DFT results

the intermediate in the aqueous cleavage of the Si-O bond of Si(CH3)2(CH2OC(O)(C(CH3)(=CH2)))-OCH2CH3 by acid hydrolysis with H3O⁺, 3 further explicit waters, etchant at 1 mol/L, associative path; at this point: adduct by B3LYP-D4/C-PCM -> Si-O distance (bond to the leaving group) 1.892 Å
fluorosilicate glass (SiOF) with 7% F (modelled as Si36F8O68), reaction Si-F + HF → Si-F + HF of one molecule with one Si-F bond, at one 1.58 Å bond picked as typical, with the attacked Si bonded to F at 1.58, O at 1.60, O at 1.60 and O at 1.61 Å, and the leaving F to 1 Si, at the transition state by r2SCAN+rVV10 (remark: the glass is a bond-switching model) -> Bader charge of the attacked Si 3.27 e, Bader charge of the leaving F -0.80 e, Bader charge of the molecule's F -0.81 e, Bader charge of the transferred H 0.74 e
GaSb (gallium antimonide), Ni_Ga by r2SCAN+rVV10 (remark: this charge state isn't settled) -> distance from the Ni atom to its nearest neighbour, Sb (charge 0) 2.45 Å, displacement of the Ni atom from the lattice site (charge 0) 0.05 Å, distance from the Ni atom to its nearest neighbour, Sb (charge -2) 2.43 Å, displacement of the Ni atom from the lattice site (charge -2) 0.01 Å
amorphous Ga2O3, Ga atom (bonded to 4 O at 1.83 to 1.87 Å) (the highest in coupling of 3 such), defect-free, quenched sample 4 by r2SCAN with semicore states (remark: such values missed their lab check; a learned potential made the glass) -> quadrupole coupling C_Q of ⁷¹Ga 34.0 MHz
Rh on Ta's site in amorphous Ni50Ta50, mean over sites by DFT-r2SCAN (remark: this method missed its lab check; a learned potential made the glass; only 2 sites gave a value; sites were chosen for an easy hop of the host's atom) -> activation energy of the vacancy hop relative to Ta's own (barrier difference less binding) 0.85 eV
Gd+Nb co-substituted ZrO2 with the tetragonal P42/nmc structure (cation-site fractions: 3.12% Gd, 3.12% Nb), fully relaxed, single Zr30GdNbO64 SQS by DFT-HSE06 (remark: not checked against measurements; 4f levels left out) -> calculated band gap (counting any defect levels) 5.1 eV
the aqueous cleavage of the Si-C bond of Si(OH)3-CH2SiH3 (a cluster model of SiC or SiCO) by HF2⁻, 6 further explicit waters, etchant at 1 mol/L, associative path by ωB97M-V/C-PCM//B3LYP-D4 (remark: this method missed its lab check; the change with temperature is unreliable) -> log10 of the Eyring rate per bond in s⁻¹ (80 °C, 1 mol/L of etchant) -10.3
hydrogen incorporated at one Si lattice site 3.0 Å beneath the NiSi2(111) surface (Si-terminated), H sits at the side of the vacancy, whose formation is included by r2SCAN+rVV10 on rescaled rev-vdW-DF2 geometries (remark: the same calculation in rev-vdW-DF2 missed its lab check on pure metals) -> substitution energy (H taken from gaseous ½ H2, Si returned to solid Si) 1.00 eV, segregation energy (from the like site 4.6 Å deep, negative if this site is favored) -0.07 eV
bare Mo(110) surface, reaction SiMe(NMe2)3 → SiMe(NMe2)2* + NMe2* (SiMe(NMe2)3 = tris(dimethylamino)(methyl)silane), 1.12 nm² periodic slab, gas held at 10 Pa by transition-state theory on rev-vdW-DF2//r2SCAN+rVV10 (remark: this method missed its lab check on sticking probabilities; the saddle may be that of another motion) -> log10 of the net rate per site in s⁻¹, ignoring competing reactions (150 °C) 4.3, log10 of the net rate per site in s⁻¹, ignoring competing reactions (250 °C) 4.2, log10 of the net rate per site in s⁻¹, ignoring competing reactions (350 °C) 4.2, log10 of the net rate per site in s⁻¹, ignoring competing reactions (450 °C) 4.0
Si adatom on Zr2Si(211) (CuAl2 prototype, Si/Zr termination), ideal surface with the energetically preferred termination by RPBE (remark: the same calculation in r2SCAN missed its lab check on pure metals' adatoms; this ideal face wouldn't be stable in equilibrium; the path runs obliquely to this direction) -> migration barrier (along [-111]) 1.57 eV, migration barrier (across [-111]) 1.57 eV
amorphous Al2O3 with 7.2 OH per nm², trichloro(cyclopentadienyl)hafnium adsorbed, 1.11 nm² cell by transition-state theory on HSE06-D3(BJ)//r2SCAN+rVV10 (remark: not checked against measurements; includes a surface proton's move; one patch of a glass that a learned potential made; the slab has a lower form) -> Arrhenius activation energy of molecular desorption (250 °C) 1.92 eV, log10 of the rate constant of molecular desorption in s⁻¹ (150 °C) -4.0, log10 of the rate constant of molecular desorption in s⁻¹ (250 °C) 0.4, log10 of the rate constant of molecular desorption in s⁻¹ (350 °C) 3.4, log10 of the rate constant of molecular desorption in s⁻¹ (450 °C) 5.5
amorphous InGaZnO_x (In/Ga/Zn molar ratio 1/2/1), In atom (bonded to 5 O; 3.70 Å from the defect) at an O vacancy holding one H (charge +1; as H on metal; the missing O was bonded to 1 In, 2 Ga and 1 Zn; nearest metals Ga at 1.8 Å, Ga at 2.1 Å, In at 2.2 Å, Zn at 2.4 Å and Zn at 3.6 Å) by HSE06 on r2SCAN geometries (remark: such values missed their lab check, which had only other elements; a learned potential made the glass) -> quadrupole coupling C_Q of ¹¹⁵In 254 MHz
Cl-terminated Si(100)-(2×1) (one Cl per dimer atom), band of the Si-Cl stretch of Cl bonded to Si (mixed with the motion of the slab's own bonds; the higher in wavenumber of 2 such; one mode per cell), in-plane cell area of 1.2 nm² by rev-vdW-DF2 -> harmonic wavenumber 567 cm-1
amorphous InGaZnO_x (In/Ga/Zn molar ratio 1/3/2), O atom (bonded to 2 Ga and 1 Zn; 3.90 Å from the defect) at interstitial H (charge +1; as a hydroxyl; nearest metals Zn at 2.4 Å, Zn at 2.5 Å, Ga at 2.6 Å, Zn at 2.7 Å and In at 2.7 Å) by DFT-r2SCAN (remark: such values missed their lab check; a learned potential made the glass) -> quadrupole coupling C_Q of ¹⁷O 5.25 MHz, field-gradient asymmetry η 0.28
outward diffusion of H at the Si-terminated MnP-type RhSi(011) surface, axes b < a < c, 1.3 H atoms/nm², from its most stable site up to 2.15 Å deep to that on the surface, no tunneling by BEEF-vdW + harmonic transition-state theory on rescaled rev-vdW-DF2 geometries and vibrations (remark: not checked against measurements) -> log10 of the rate constant in s⁻¹ (200 °C) 10.7, log10 of the rate constant in s⁻¹ (300 °C) 11.1, log10 of the rate constant in s⁻¹ (400 °C) 11.4
reaction Cu(hfac)2* + H* → Cu(hfac)* + Hhfac* on Al-terminated θ-CuAl2(001), Hhfac: hexafluoroacetylacetone (enol), hfac: hexafluoroacetylacetonate by RPBE//rev-vdW-DF2 -> activation barrier from the separately adsorbed reactants 1.25 eV